* tetragonal Al2Ru (I4/mmm): PET-OMAD-S (machine-learned potential) Hill-averaged shear modulus GH 108.9 GPa, E_VRH 268.0 GPa, elastic stiffness coefficient c11 281.1 GPa, elastic stiffness coefficient c12 114.9 GPa, elastic stiffness coefficient c13 112.4 GPa, elastic stiffness coefficient c33 254.9 GPa
* tetragonal Ga6ZrMg (P4/mmm): MACE-MPA-0 (machine-learned potential) Hill-averaged shear modulus GH 23.05 GPa, E_VRH 62.67 GPa, elastic stiffness coefficient c11 109.9 GPa, elastic stiffness coefficient c12 54.35 GPa, elastic stiffness coefficient c13 58.74 GPa, elastic stiffness coefficient c33 104.2 GPa
* monoclinic InAl3P4 (Cm): r2SCAN Hill-averaged shear modulus GH 45.64 GPa, E_VRH 116.0 GPa, highest zone-center phonon frequency of the computed cell 437.0 1/cm, energy of mixing ΔE_mix (reference states: InP and AlP, both in space group P63mc) 17.30 meV/atom, Poisson's ratio νH in the Hill approximation 0.271, empirically predicted hardness HV 6.892 GPa
* Zn3S2Te (P63mc): PET-OMAD-S (machine-learned potential) Hill-averaged shear modulus GH 28.31 GPa, E_VRH 73.88 GPa, elastic stiffness coefficient c11 103.7 GPa, elastic stiffness coefficient c12 47.24 GPa, elastic stiffness coefficient c13 35.59 GPa, elastic stiffness coefficient c33 123.7 GPa
* cubic Pt3ZrB (Pm-3m): GAM (remark: doubtful: the cell is unstable against strain in DFT) Hill-averaged shear modulus GH 27.82 GPa, E_VRH 79.78 GPa, elastic stiffness coefficient c11 336.4 GPa, elastic stiffness coefficient c12 133.4 GPa, elastic stiffness coefficient c44 6.86 GPa, Poisson's ratio νH in the Hill approximation 0.434
* trigonal Hg5CdSe3Te3 (P3m1): PBEsol Hill-averaged shear modulus GH 13.22 GPa, E_VRH 36.15 GPa, elastic stiffness coefficient c11 63.46 GPa, elastic stiffness coefficient c12 39.35 GPa, elastic stiffness coefficient c13 31.33 GPa, elastic stiffness coefficient c33 76.08 GPa
* tetragonal B2GaAl2N5 (I-4m2): PET-OMAD-S+D3(BJ) (machine-learned potential) Hill-averaged shear modulus GH 155.1 GPa, E_VRH 386.2 GPa, elastic stiffness coefficient c11 503.1 GPa, elastic stiffness coefficient c12 60.94 GPa, elastic stiffness coefficient c13 173.9 GPa, elastic stiffness coefficient c33 457.6 GPa
* tetragonal Rh4TiZn3 (P4/mmm): PET-OMAD-S (machine-learned potential) Hill-averaged shear modulus GH 78.84 GPa, E_VRH 208.1 GPa, elastic stiffness coefficient c11 317.6 GPa, elastic stiffness coefficient c12 103.0 GPa, elastic stiffness coefficient c13 158.9 GPa, elastic stiffness coefficient c33 256.6 GPa
* cubic IrSrLiH6 (F-43m): LDA Hill-averaged shear modulus GH 18.53 GPa, E_VRH 49.38 GPa, elastic stiffness coefficient c11 87.24 GPa, elastic stiffness coefficient c12 29.97 GPa, elastic stiffness coefficient c44 13.75 GPa
* tetragonal Mg2NaKAs2 (P4mm): PBEsol Hill-averaged shear modulus GH 16.45 GPa, E_VRH 41.88 GPa, elastic stiffness coefficient c11 73.39 GPa, elastic stiffness coefficient c12 7.93 GPa, elastic stiffness coefficient c13 18.98 GPa
* Cd6SSeTe4 (P3m1): PET-MAD-S 1.6 (machine-learned potential) Hill-averaged shear modulus GH 9.50 GPa, E_VRH 26.45 GPa, elastic stiffness coefficient c11 57.36 GPa, elastic stiffness coefficient c12 35.11 GPa, elastic stiffness coefficient c13 29.07 GPa, elastic stiffness coefficient c33 69.69 GPa
* tetragonal CdZn2BeS4 (P-42m): SevenNet-0 (machine-learned potential) Hill-averaged shear modulus GH 29.85 GPa, E_VRH 78.60 GPa, highest zone-center phonon frequency of the computed cell 481.0 1/cm, energy of mixing ΔE_mix (reference states: BeCd3S4 and BeZn3S4, both in space group P-43m) 16.77 meV/atom, Poisson's ratio νH in the Hill approximation 0.317, longitudinal wave velocity of the polycrystalline aggregate 5.300 km s⁻¹
* tetragonal In3PTe2 (I4/mmm): MACE-MPA-0 (machine-learned potential) (remark: doubtful: it relaxed to a cell whose proportions differ from the given one's by over 8%) Hill-averaged shear modulus GH 18.36 GPa, E_VRH 47.20 GPa, elastic stiffness coefficient c11 92.22 GPa, elastic stiffness coefficient c12 44.16 GPa, elastic stiffness coefficient c13 25.83 GPa, elastic stiffness coefficient c33 28.58 GPa
* tetragonal AuRhHf2 (P4/mmm): PET-OMAD-S (machine-learned potential) (remark: doubtful: it relaxed to a cell whose proportions differ from the given one's by over 8%) Hill-averaged shear modulus GH 32.51 GPa, E_VRH 91.05 GPa, elastic stiffness coefficient c11 168.9 GPa, elastic stiffness coefficient c12 126.9 GPa, elastic stiffness coefficient c13 154.3 GPa, elastic stiffness coefficient c33 209.8 GPa
* cubic ZrRb2I6 (Fm-3m): PBEsol Hill-averaged shear modulus GH 5.67 GPa, E_VRH 14.64 GPa, elastic stiffness coefficient c11 16.60 GPa, elastic stiffness coefficient c12 9.27 GPa, elastic stiffness coefficient c44 7.59 GPa
* orthorhombic Al5Ag3 (Cmm2): EAM (force field) Hill-averaged shear modulus GH 28.70 GPa, E_VRH 78.78 GPa, Poisson's ratio νH in the Hill approximation 0.373, longitudinal wave velocity of the polycrystalline aggregate 4.976 km s⁻¹, shear sound speed (polycrystalline) 2.243 km s⁻¹, Debye temperature from elastic constants 294.7 K
* orthorhombic Nb2Ta (Cmcm): PET-MAD-S 1.6 (machine-learned potential) Hill-averaged shear modulus GH 20.28 GPa, E_VRH 57.43 GPa, Poisson's ratio νH in the Hill approximation 0.416, longitudinal wave velocity of the polycrystalline aggregate 3.558 km s⁻¹, shear sound speed (polycrystalline) 1.349 km s⁻¹, Debye temperature from elastic constants 173.2 K
* hexagonal InZnHf (P6_3/mmc): MACE-MPA-0 (machine-learned potential) Hill-averaged shear modulus GH 53.58 GPa, E_VRH 135.3 GPa, elastic stiffness coefficient c11 152.7 GPa, elastic stiffness coefficient c12 57.22 GPa, elastic stiffness coefficient c13 73.61 GPa, elastic stiffness coefficient c33 140.0 GPa
* orthorhombic Ag4RuCuSc4 (Cmmm): PET-OMat-S (machine-learned potential) Hill-averaged shear modulus GH 33.94 GPa, E_VRH 90.79 GPa, highest zone-center phonon frequency of the computed cell 245.6 1/cm, Poisson's ratio νH in the Hill approximation 0.338, longitudinal wave velocity of the polycrystalline aggregate 4.424 km s⁻¹, shear sound speed (polycrystalline) 2.191 km s⁻¹
* orthorhombic Al3BSb2As2 (Amm2): PBEsol Hill-averaged shear modulus GH 36.15 GPa, E_VRH 92.02 GPa, highest zone-center phonon frequency of the computed cell 537.6 1/cm, energy of mixing ΔE_mix (reference states: Al3BSb4 and Al3BAs4, both in space group Amm2) 38.97 meV/atom, Poisson's ratio νH in the Hill approximation 0.273, empirically predicted hardness HV 5.459 GPa
* Cs2SnHgBr6 (R-3): MACE-MPA-0+D3(BJ) (machine-learned potential) Hill-averaged shear modulus GH 6.50 GPa, E_VRH 17.95 GPa, elastic stiffness coefficient c11 33.79 GPa, elastic stiffness coefficient c12 23.96 GPa, elastic stiffness coefficient c13 19.68 GPa, elastic stiffness coefficient c33 30.38 GPa
* cubic Cs3SO4F (P-43m): PBEsol Hill-averaged shear modulus GH 11.67 GPa, E_VRH 30.50 GPa, elastic stiffness coefficient c11 41.51 GPa, elastic stiffness coefficient c12 18.69 GPa, elastic stiffness coefficient c44 11.85 GPa
* orthorhombic BaN6 (Fddd): PBEsol Hill-averaged shear modulus GH 11.86 GPa, E_VRH 31.79 GPa, Poisson's ratio νH in the Hill approximation 0.340, longitudinal wave velocity of the polycrystalline aggregate 3.966 km s⁻¹, shear sound speed (polycrystalline) 1.952 km s⁻¹
* orthorhombic NiTaHfSi3 (Amm2): MACE-MPA-0 (machine-learned potential) Hill-averaged shear modulus GH 69.41 GPa, E_VRH 179.6 GPa, Poisson's ratio νH in the Hill approximation 0.293, longitudinal wave velocity of the polycrystalline aggregate 5.083 km s⁻¹, shear sound speed (polycrystalline) 2.748 km s⁻¹, Debye temperature from elastic constants 369.2 K